Calculated properties

Crystal & Case & Method & Remark & Decadic logarithm of the reverse reaction rate constant, k in s⁻¹, at 250 °C & log10 of the reactive sticking coefficient at 250 °C \\
\hline
pristine (100) surface of TiN & reaction [CH3O]* + Ru(PhEt)(Et-chd) → [CH3O]Ru(PhEt)* + Et-chd (Ru(PhEt)(Et-chd) = (1-ethyl-1,4-cyclohexadiene)(ethylbenzene)ruthenium) at a full inhibitor layer of trimethoxy(propyl)silane (bound by Si(nPr)(OMe)3 → SiC5H13O2* + CH3O*; 1.7 per nm²), 1.78 nm² surface unit cell, gas-phase pressure of 10 Pa & transition-state theory on optB88-vdW//r²SCAN+rVV10 & not checked against measurements; a spectator ligand has slipped on or left its metal; from a constrained structure, not a true saddle; with estimated vibrations & -5.3 & -20.6 \\
bare tungsten(110) & reaction HfCl4 → HfCl3* + Cl* at a full inhibitor layer of 1,3-dimethylimidazol-2-ylidene (bound by IMe → C5H7N2* + ½ H2; 3.4 per nm²), less one molecule per cell,, 1.48 nm² surface unit cell, gas-phase pressure of 10 Pa & transition-state theory on rev-vdW-DF2//r²SCAN+rVV10 & not checked against measurements; with estimated vibrations & 11.3 & 0.0 \\